Simulation summary

Crystal, Space group, Method, Result
orthorhombic Ca3Mg2Al, Cmmm, r2SCAN meta-GGA, ħω_p 3.99 eV; root-mean-square Fermi velocity 5.33 ×10⁵ m/s; resistivity–mean free path product (ρλ) 17.8 ×10⁻¹⁶ Ω m²; lowest free-carrier plasma energy 3.80 eV; ħω_p (max) 4.13 eV; ρ0λ along the best axis 16.7 ×10⁻¹⁶ Ω m²
trigonal Ce2AmBi3, P-3m1, r²SCAN+rVV10, ħω_p 1.74 eV; root-mean-square Fermi velocity 1.80 ×10⁵ m/s; resistivity–mean free path product (ρλ) 39.6 ×10⁻¹⁶ Ω m²; lowest free-carrier plasma energy 1.33 eV; ħω_p (max) 1.92 eV; ρ0λ along the best axis 31.9 ×10⁻¹⁶ Ω m²
orthorhombic Ti4GaC2, Cmcm, r2SCAN meta-GGA, ħω_p 3.40 eV; root-mean-square Fermi velocity 3.35 ×10⁵ m/s; resistivity–mean free path product (ρλ) 15.1 ×10⁻¹⁶ Ω m²; lowest free-carrier plasma energy 2.66 eV; ħω_p (max) 4.47 eV; ρ0λ along the best axis 9.09 ×10⁻¹⁶ Ω m²
cubic ScRuIrSn, F-43m, r2SCAN meta-GGA, ħω_p 1.55 eV; root-mean-square Fermi velocity 3.79 ×10⁵ m/s; resistivity–mean free path product (ρλ) 95.4 ×10⁻¹⁶ Ω m²
tetragonal Ca2Pt4Ga3Al, P-4m2, r2SCAN meta-GGA, ħω_p 4.14 eV; root-mean-square Fermi velocity 5.38 ×10⁵ m/s; resistivity–mean free path product (ρλ) 16.2 ×10⁻¹⁶ Ω m²; lowest free-carrier plasma energy 3.29 eV; ħω_p (max) 4.50 eV; ρ0λ along the best axis 13.6 ×10⁻¹⁶ Ω m²
HfRuPdGa, I-4m2, r2SCAN meta-GGA, ħω_p 4.79 eV; root-mean-square Fermi velocity 7.50 ×10⁵ m/s; resistivity–mean free path product (ρλ) 16.2 ×10⁻¹⁶ Ω m²; lowest free-carrier plasma energy 1.74 eV; ħω_p (max) 7.92 eV; ρ0λ along the best axis 6.02 ×10⁻¹⁶ Ω m²
hexagonal Ba2Mg12Ag7, P-6, r2SCAN meta-GGA, ħω_p 3.77 eV; root-mean-square Fermi velocity 5.71 ×10⁵ m/s; resistivity–mean free path product (ρλ) 21.7 ×10⁻¹⁶ Ω m²; lowest free-carrier plasma energy 3.11 eV; ħω_p (max) 4.82 eV; ρ0λ along the best axis 13.6 ×10⁻¹⁶ Ω m²
hexagonal Sc3Cu3Ge2Si, P-62m, r2SCAN meta-GGA, ħω_p 1.82 eV; root-mean-square Fermi velocity 3.68 ×10⁵ m/s; resistivity–mean free path product (ρλ) 56.3 ×10⁻¹⁶ Ω m²; lowest free-carrier plasma energy 1.47 eV; ħω_p (max) 2.37 eV; ρ0λ along the best axis 35.8 ×10⁻¹⁶ Ω m²
Hf2ZrIr, P4/mmm, r2SCAN meta-GGA, ħω_p 4.40 eV; root-mean-square Fermi velocity 4.25 ×10⁵ m/s; resistivity–mean free path product (ρλ) 11.6 ×10⁻¹⁶ Ω m²; lowest free-carrier plasma energy 4.16 eV; ħω_p (max) 4.51 eV; ρ0λ along the best axis 11.1 ×10⁻¹⁶ Ω m²
tetragonal Pd5TlTe, P4/mmm, r2SCAN meta-GGA, ħω_p 3.54 eV; root-mean-square Fermi velocity 4.65 ×10⁵ m/s; resistivity–mean free path product (ρλ) 20.2 ×10⁻¹⁶ Ω m²; lowest free-carrier plasma energy 3.46 eV; ħω_p (max) 3.69 eV; ρ0λ along the best axis 20.1 ×10⁻¹⁶ Ω m²
tetragonal Ni4In2N, I4/mmm, r2SCAN meta-GGA, ħω_p 3.71 eV; root-mean-square Fermi velocity 3.06 ×10⁵ m/s; resistivity–mean free path product (ρλ) 12.6 ×10⁻¹⁶ Ω m²; lowest free-carrier plasma energy 2.29 eV; ħω_p (max) 4.24 eV; ρ0λ along the best axis 10.0 ×10⁻¹⁶ Ω m²
hexagonal Zr5Pb3Se, P6_3/mcm, r2SCAN meta-GGA, ħω_p 2.24 eV; root-mean-square Fermi velocity 3.53 ×10⁵ m/s; resistivity–mean free path product (ρλ) 37.8 ×10⁻¹⁶ Ω m²; lowest free-carrier plasma energy 1.97 eV; ħω_p (max) 2.71 eV; ρ0λ along the best axis 27.2 ×10⁻¹⁶ Ω m²
orthorhombic Cr3P2, Pnma, r2SCAN meta-GGA, ħω_p 1.01 eV; root-mean-square Fermi velocity 1.49 ×10⁵ m/s; resistivity–mean free path product (ρλ) 78.3 ×10⁻¹⁶ Ω m²; lowest free-carrier plasma energy 0.83 eV; ħω_p (max) 1.20 eV; ρ0λ along the best axis 57.2 ×10⁻¹⁶ Ω m²
Sc6PdTe2, P-62m, r2SCAN meta-GGA, ħω_p 2.11 eV; root-mean-square Fermi velocity 1.96 ×10⁵ m/s; resistivity–mean free path product (ρλ) 24.7 ×10⁻¹⁶ Ω m²; lowest free-carrier plasma energy 1.23 eV; ħω_p (max) 3.22 eV; ρ0λ along the best axis 11.6 ×10⁻¹⁶ Ω m²
monoclinic Sr5Ca5Mg2, C2/m, r2SCAN meta-GGA, ħω_p 2.63 eV; root-mean-square Fermi velocity 3.22 ×10⁵ m/s; resistivity–mean free path product (ρλ) 24.8 ×10⁻¹⁶ Ω m²; lowest free-carrier plasma energy 2.43 eV; ħω_p (max) 2.85 eV; ρ0λ along the best axis 21.4 ×10⁻¹⁶ Ω m²
cubic LaMg2In, F-43m, r2SCAN meta-GGA, ħω_p 3.33 eV; root-mean-square Fermi velocity 6.00 ×10⁵ m/s; resistivity–mean free path product (ρλ) 28.1 ×10⁻¹⁶ Ω m²
orthorhombic ScAgZn14, Amm2, r2SCAN meta-GGA, ħω_p 5.29 eV; root-mean-square Fermi velocity 7.24 ×10⁵ m/s; resistivity–mean free path product (ρλ) 14.0 ×10⁻¹⁶ Ω m²; lowest free-carrier plasma energy 4.85 eV; ħω_p (max) 5.60 eV; ρ0λ along the best axis 13.3 ×10⁻¹⁶ Ω m²
monoclinic La3Ag4Si2, C2/m, r2SCAN meta-GGA, ħω_p 2.58 eV; root-mean-square Fermi velocity 4.66 ×10⁵ m/s; resistivity–mean free path product (ρλ) 37.3 ×10⁻¹⁶ Ω m²; lowest free-carrier plasma energy 1.88 eV; ħω_p (max) 2.87 eV; ρ0λ along the best axis 31.0 ×10⁻¹⁶ Ω m²
VFe2Pt8, C2/m, r2SCAN meta-GGA, ħω_p 3.07 eV; root-mean-square Fermi velocity 2.67 ×10⁵ m/s; resistivity–mean free path product (ρλ) 16.1 ×10⁻¹⁶ Ω m²; lowest free-carrier plasma energy 2.87 eV; ħω_p (max) 3.38 eV; ρ0λ along the best axis 12.3 ×10⁻¹⁶ Ω m²
monoclinic Sc6CSe5, C2/m, r2SCAN meta-GGA, ħω_p 3.01 eV; root-mean-square Fermi velocity 3.45 ×10⁵ m/s; resistivity–mean free path product (ρλ) 19.5 ×10⁻¹⁶ Ω m²; lowest free-carrier plasma energy 2.96 eV; ħω_p (max) 3.10 eV; ρ0λ along the best axis 18.5 ×10⁻¹⁶ Ω m²
tetragonal Ti2Ni2Rh, P4/mbm, r2SCAN meta-GGA, ħω_p 3.60 eV; root-mean-square Fermi velocity 2.59 ×10⁵ m/s; resistivity–mean free path product (ρλ) 10.8 ×10⁻¹⁶ Ω m²; lowest free-carrier plasma energy 3.50 eV; ħω_p (max) 3.79 eV; ρ0λ along the best axis 10.5 ×10⁻¹⁶ Ω m²
cubic Rb4AgZn3F12, Im-3m, r2SCAN meta-GGA, ħω_p 1.07 eV; root-mean-square Fermi velocity 1.67 ×10⁵ m/s; resistivity–mean free path product (ρλ) 74.8 ×10⁻¹⁶ Ω m²; spin polarisation of the current -100 %
rhombohedral Sr3Mg2Al7, R-3m, r2SCAN meta-GGA, ħω_p 4.65 eV; root-mean-square Fermi velocity 7.17 ×10⁵ m/s; resistivity–mean free path product (ρλ) 17.0 ×10⁻¹⁶ Ω m²; lowest free-carrier plasma energy 3.87 eV; ħω_p (max) 5.00 eV; ρ0λ along the best axis 14.7 ×10⁻¹⁶ Ω m²
orthorhombic Ta2Rh3Ir3, Pmmm, r2SCAN meta-GGA, ħω_p 5.28 eV; root-mean-square Fermi velocity 6.68 ×10⁵ m/s; resistivity–mean free path product (ρλ) 12.5 ×10⁻¹⁶ Ω m²; lowest free-carrier plasma energy 4.82 eV; ħω_p (max) 5.56 eV; ρ0λ along the best axis 11.4 ×10⁻¹⁶ Ω m²
monoclinic CaIrZnAl, C2/m, r2SCAN meta-GGA, ħω_p 3.99 eV; root-mean-square Fermi velocity 4.95 ×10⁵ m/s; resistivity–mean free path product (ρλ) 17.2 ×10⁻¹⁶ Ω m²; lowest free-carrier plasma energy 2.05 eV; ħω_p (max) 4.97 eV; ρ0λ along the best axis 10.6 ×10⁻¹⁶ Ω m²
tetragonal SrMg2PtGa, I4mm, r2SCAN meta-GGA, ħω_p 5.41 eV; root-mean-square Fermi velocity 7.23 ×10⁵ m/s; resistivity–mean free path product (ρλ) 12.7 ×10⁻¹⁶ Ω m²; lowest free-carrier plasma energy 5.22 eV; ħω_p (max) 5.76 eV; ρ0λ along the best axis 12.7 ×10⁻¹⁶ Ω m²
tetragonal Ni3Pt, I4/mmm, r2SCAN meta-GGA, ħω_p 5.83 eV; root-mean-square Fermi velocity 3.53 ×10⁵ m/s; resistivity–mean free path product (ρλ) 6.61 ×10⁻¹⁶ Ω m²; lowest free-carrier plasma energy 5.64 eV; ħω_p (max) 5.92 eV; ρ0λ along the best axis 6.50 ×10⁻¹⁶ Ω m²
tetragonal SmZn2Al2, I4/mmm, r2SCAN meta-GGA, ħω_p 4.85 eV; root-mean-square Fermi velocity 7.90 ×10⁵ m/s; resistivity–mean free path product (ρλ) 17.9 ×10⁻¹⁶ Ω m²; lowest free-carrier plasma energy 3.69 eV; ħω_p (max) 5.34 eV; ρ0λ along the best axis 15.9 ×10⁻¹⁶ Ω m²
YbNiGe, Pnma, r2SCAN meta-GGA, ħω_p 2.93 eV; root-mean-square Fermi velocity 2.28 ×10⁵ m/s; resistivity–mean free path product (ρλ) 14.3 ×10⁻¹⁶ Ω m²; lowest free-carrier plasma energy 2.20 eV; ħω_p (max) 3.54 eV; ρ0λ along the best axis 9.79 ×10⁻¹⁶ Ω m²
Pd2Pt2Cu3, C2/m, r2SCAN meta-GGA, ħω_p 4.25 eV; root-mean-square Fermi velocity 3.42 ×10⁵ m/s; resistivity–mean free path product (ρλ) 11.1 ×10⁻¹⁶ Ω m²; lowest free-carrier plasma energy 3.82 eV; ħω_p (max) 4.47 eV; ρ0λ along the best axis 9.10 ×10⁻¹⁶ Ω m²
hexagonal La6NiAl2, P-62m, r2SCAN meta-GGA, ħω_p 2.30 eV; root-mean-square Fermi velocity 2.68 ×10⁵ m/s; resistivity–mean free path product (ρλ) 26.5 ×10⁻¹⁶ Ω m²; lowest free-carrier plasma energy 1.85 eV; ħω_p (max) 3.01 eV; ρ0λ along the best axis 16.5 ×10⁻¹⁶ Ω m²
La4GaBiO, Cmcm, r²SCAN+rVV10, ħω_p 2.10 eV; root-mean-square Fermi velocity 2.75 ×10⁵ m/s; resistivity–mean free path product (ρλ) 33.1 ×10⁻¹⁶ Ω m²; lowest free-carrier plasma energy 1.68 eV; ħω_p (max) 2.46 eV; ρ0λ along the best axis 24.1 ×10⁻¹⁶ Ω m²